Computed values

orthorhombic Nb$_2$Hf$_2$CN$_2$ (Imm2, #44), (010) slab, t$_{film}$ = 11.1 Å by r²SCAN => surface energy 1.78 J/m²
monoclinic Al$_2$Zn$_3$Ag$_3$ (C2/m, #12), (010) slab, t$_{film}$ = 6.9 Å by MACE-MPA-0 (machine-learned potential) => surface energy 0.67 J/m²
Y2CuGa (P4/mmm), (110) surface, 9.7 Å film by LDA (remark: doubtful: it includes the strain energy of another functional's geometry) => surface energy 1.23 J/m²
tetragonal Al$_2$InIr$_3$ (P4/mmm, #123), (110) slab, t$_{film}$ = 4.2 Å by PBEsol => surface energy 2.23 J/m²
tetragonal AlNiScN (P4/nmm, #129), (100) slab, t$_{film}$ = 5.0 Å by PBEsol => surface energy 1.90 J/m²
rhombohedral In$_2$Au$_4$Sb (R$\bar{3}$m, #166), (11$\bar{2}$0) slab, t$_{film}$ = 7.2 Å by HSE12 (remark: doubtful: it includes the strain energy of another functional's geometry) => surface energy 0.49 J/m²
rhombohedral Ni$_4$MgP$_2$ (R$\bar{3}$m, #166), (11$\bar{2}$0) slab, t$_{film}$ = 9.4 Å by LDA (remark: doubtful: it includes the strain energy of another functional's geometry) => surface energy 1.80 J/m²
Ti2Co3Si (P63/mmc), (10-10) surface, 8.3 Å film by HISS (remark: doubtful: it includes the strain energy of another functional's geometry) => surface energy 2.93 J/m²
tetragonal ScSbTe (I4/mmm, #139), (100) slab, t$_{film}$ = 8.3 Å by WC (remark: doubtful: it includes the strain energy of another functional's geometry) => surface energy 0.69 J/m²
monoclinic Fe$_2$YLaCGe$_2$ (Cm, #8), (010) slab, t$_{film}$ = 8.0 Å by HSE06 (remark: doubtful: it includes the strain energy of another functional's geometry) => surface energy 1.11 J/m²
tetragonal GaCuHf$_4$ (P4/mcc, #124), (101) slab, t$_{film}$ = 8.1 Å by HSE06 (remark: doubtful: it includes the strain energy of another functional's geometry) => surface energy 1.85 J/m²
monoclinic ZnLiNaO$_2$ (C2/m, #12), (100) slab, t$_{film}$ = 5.3 Å by LDA (remark: doubtful: it includes the strain energy of another functional's geometry) => surface energy 0.56 J/m²
tetragonal Al$_2$CuCo$_2$ (I4/mmm, #139), (110) slab, t$_{film}$ = 4.0 Å by MACE-MPA-0 (machine-learned potential) => surface energy 1.59 J/m²
hexagonal Sc$_2$Se (P6$_3$/mmc, #194), (10$\bar{1}$1) slab, t$_{film}$ = 8.9 Å by PBEsol => surface energy 1.03 J/m²
monoclinic GaPt$_2$Si (P2$_1$/m, #11), (001) slab, t$_{film}$ = 18.7 Å by PET-MAD-S 1.6 (machine-learned potential) => surface energy 1.29 J/m²
hexagonal PbHgEu (P6$_3$mc, #186), (10$\bar{1}$0) slab, t$_{film}$ = 12.9 Å by PBEsol => surface energy 0.87 J/m²
Y2S2Se (Immm), (100) surface, 12.0 Å film by HSE06 => surface energy 0.97 J/m²
tetragonal In$_5$Co (I4/mcm, #140), (100) slab, t$_{film}$ = 6.9 Å by SevenNet-0 (machine-learned potential) => surface energy 0.34 J/m²
monoclinic PdIrSi$_2$ (P2$_1$/m, #11), (110) slab, t$_{film}$ = 8.8 Å by optB88-vdW (remark: doubtful: it includes the strain energy of another functional's geometry) => surface energy 2.07 J/m²
Au2Cu8Si (C2/m), (100) surface, 12.7 Å film by PBEsol => surface energy 1.59 J/m²
CaMgPt2Al (I-4m2), (100) surface, 12.3 Å film by PBEsol => surface energy 1.17 J/m²
cubic AlCuIrHf (F$\bar{4}$3m, #216), (110) slab, t$_{film}$ = 4.4 Å by PBEsol => surface energy 1.86 J/m²
trigonal V$_2$Ta$_2$CN$_3$ (P3m1, #156), (11$\bar{2}$0) slab, t$_{film}$ = 7.8 Å by r²SCAN => surface energy 1.55 J/m²
orthorhombic RhAsS (Pca2$_1$, #29), (010) slab, t$_{film}$ = 5.8 Å by PBEsol => surface energy 1.50 J/m²
rhombohedral Sn$_2$Pb$_3$Se$_2$Te$_3$ (R3m, #160), (11$\bar{2}$0) slab, t$_{film}$ = 4.4 Å by PBEsol => surface energy 0.26 J/m²
ScPd6Ga2 (C2/m), (010) surface, 6.7 Å film by HSE06 (remark: doubtful: it includes the strain energy of another functional's geometry) => surface energy 1.18 J/m²
tetragonal Ir$_2$Ta (I4$_1$/amd, #141), (001) slab, t$_{film}$ = 12.0 Å by PBEsol => surface energy 3.36 J/m²
rhombohedral Pd$_2$Se$_3$ (R$\bar{3}$c, #167), (0001) slab, t$_{film}$ = 5.5 Å by PBEsol => surface energy 0.64 J/m²
tetragonal Al$_5$Ni$_2$Ta (I4/mmm, #139), (100) slab, t$_{film}$ = 5.9 Å by r²SCAN => surface energy 1.91 J/m²
Mg2Pd3Zn (P4/mmm), (110) surface, 6.3 Å film by HSE06 (remark: doubtful: it includes the strain energy of another functional's geometry) => surface energy 1.21 J/m²
monoclinic Cs$_2$TeO$_2$F$_4$ (C2/m, #12), (010) slab, t$_{film}$ = 9.4 Å by HSE06 => surface energy 0.21 J/m²
aragonite CaCO3 (Pnma), (001) surface, 11.9 Å film by PBEsol => surface energy 0.64 J/m² [measured: CaCO3 (R-3c): surface energy 0.23 J/m² (single crystal, solid-vapour)]